Simulation summary

Q: What does PBE give for CdMg₃Se₂Te₂ (#35)?
A: The shear sound speed (polycrystalline) is 1.881 km/s and the Debye characteristic temperature from elastic data is 200.0 K.